First-principles data

amorphous SiO2 with 4.1 OH per nm², reaction [C6H4N3]* + Hf(NMe2)4 → NMe2* + [C6H4N3]Hf(NMe2)3 (Hf(NMe2)4 = tetrakis(dimethylamido)hafnium) at a full inhibitor layer of benzotriazole (bound by benzotriazole + OH* → C6H4N3* + H2O; 2.1 per nm²), less one molecule per cell,, 1.45 nm² cell, gas at 10 Pa; transition-state theory on optB88-vdW//r2SCAN+rVV10 (remark: not checked against measurements; an unconfirmed saddle; one patch of a glass that a learned potential made; the reference layer relaxed to a lower form; the slab has a lower form; with estimated vibrations); log10 of the net rate per site in s⁻¹ at 150 °C, ignoring competing reactions: 4.1; log10 of the net rate per site in s⁻¹ at 250 °C, ignoring competing reactions: 3.1; log10 of the net rate per site in s⁻¹ at 350 °C, ignoring competing reactions: 2.1
bare W(110) surface, reaction [C5H7O2]* + Ru(tmm)(CO)3 → [C5H7O2]Ru(tmm)(CO)2* + CO (Ru(tmm)(CO)3 = tricarbonyl(trimethylenemethane)ruthenium) at a full inhibitor layer of acetylacetone (enol) (bound by Hacac → C5H7O2* + ½ H2; 2.7 per nm²), 1.48 nm² cell, gas at 10 Pa; transition-state theory on optB88-vdW//r2SCAN+rVV10 (remark: not checked against measurements; a higher saddle may lie on the way; from a constrained structure, not a true saddle; the top may be a constrained point on the way into the layer; with estimated vibrations); log10 of the net rate per site in s⁻¹ at 150 °C, ignoring competing reactions: -28.6; log10 of the net rate per site in s⁻¹ at 250 °C, ignoring competing reactions: -23.9; log10 of the net rate per site in s⁻¹ at 350 °C, ignoring competing reactions: -20.7
amorphous Al2O3 with 7.2 OH per nm², reaction Mo(CO)6 → Mo(CO)5* + CO at a full inhibitor layer of acetylacetone (enol) (bound by Hacac + OH* → C5H7O2* + H2O; 3.6 per nm²), less one molecule per cell,, 1.11 nm² cell, gas at 10 Pa; transition-state theory on ωB97M-V//r2SCAN+rVV10 (remark: not checked against measurements; one patch of a glass that a learned potential made; the slab has a lower form; with estimated vibrations); log10 of the net rate per site in s⁻¹ at 150 °C, ignoring competing reactions: -11.8; log10 of the net rate per site in s⁻¹ at 250 °C, ignoring competing reactions: -9.4; log10 of the net rate per site in s⁻¹ at 350 °C, ignoring competing reactions: -7.7
amorphous Si3N4 with 4.3 NH2 and 4.3 NH per 100 Å² of surface, reaction [C2F3O2]* + Hf(NMe2)4 → NMe2* + [C2F3O2]Hf(NMe2)3 (Hf(NMe2)4 = tetrakis(dimethylamido)hafnium) at a full inhibitor layer of CF3COOH (bound by CF3COOH + NH2* → C2O2F3* + NH3; 3.4 per nm²), 1.16 nm² cell, gas at 10 Pa; transition-state theory on rev-vdW-DF2//r2SCAN+rVV10 (remark: not checked against measurements; an unconfirmed saddle; its edge-sharing tetrahedra may be unusually reactive; one patch of a glass that a learned potential made; the slab has a lower form; with estimated vibrations); log10 of the net rate per site in s⁻¹ at 150 °C, ignoring competing reactions: -32.5; log10 of the net rate per site in s⁻¹ at 250 °C, ignoring competing reactions: -27.4; log10 of the net rate per site in s⁻¹ at 350 °C, ignoring competing reactions: -24.0
bare Ru(0001) surface, reaction RuCp2 → C10H9Ru* + H* (by C-H scission; RuCp2 = bis(cyclopentadienyl)ruthenium) at a full inhibitor layer of butanethiol (bound by BuSH → C4H9S* + ½ H2; 5.7 per nm²), 1.57 nm² cell, gas at 10 Pa; transition-state theory on optB88-vdW//r2SCAN+rVV10 (remark: not checked against measurements; from a constrained structure, not a true saddle; the final products' energy is unknown; with estimated vibrations); log10 of the net rate per site in s⁻¹ at 150 °C, ignoring competing reactions: -67.1; log10 of the net rate per site in s⁻¹ at 250 °C, ignoring competing reactions: -54.3; log10 of the net rate per site in s⁻¹ at 350 °C, ignoring competing reactions: -45.6
a-HfO2 (6.7 OH/nm²), reaction Hf(NMe2)4 → HfC8H24N4(H)* (in which the surface's O-H bond parts, with what it took from the surface in brackets; Hf(NMe2)4 = tetrakis(dimethylamido)hafnium) at a full inhibitor layer of methanesulfonic acid (bound by MeSO3H + OH* → CH3SO3* + H2O; 4.2 per nm²), less one molecule per cell,, 1.19 nm² cell, gas at 10 Pa; transition-state theory on ωB97M-V//r2SCAN+rVV10 (remark: not checked against measurements; one patch of a glass that a learned potential made; the product can fall back, so it assumes a further step that takes 1 s; the reference layer relaxed to a lower form; with estimated vibrations); log10 of the net rate per site in s⁻¹ at 150 °C, ignoring competing reactions: -5.1; log10 of the net rate per site in s⁻¹ at 250 °C, ignoring competing reactions: -8.1; log10 of the net rate per site in s⁻¹ at 350 °C, ignoring competing reactions: -10.1
bare TiN(100) surface, reaction [C6H4N3]* + Ru(tmm)(CO)3 → [C6H4N3]Ru(tmm)(CO)2* + CO (Ru(tmm)(CO)3 = tricarbonyl(trimethylenemethane)ruthenium) at a full inhibitor layer of benzotriazole (bound by benzotriazole → C6H4N3* + ½ H2; 5.0 per nm²), less one molecule per cell,, 1.78 nm² cell, gas at 10 Pa; transition-state theory on r2SCAN+rVV10 (remark: not checked against measurements; from a constrained structure, not a true saddle; the final products' energy is unknown; with estimated vibrations); log10 of the net rate per site in s⁻¹ at 150 °C, ignoring competing reactions: -57.8; log10 of the net rate per site in s⁻¹ at 250 °C, ignoring competing reactions: -47.2; log10 of the net rate per site in s⁻¹ at 350 °C, ignoring competing reactions: -40.0